Computed values

Task: estimate the PBEsol result for Ba$_3$Sc$_2$Cu$_2$O$_5$S$_2$ (#139).
Answer: K$_0$ 96 GPa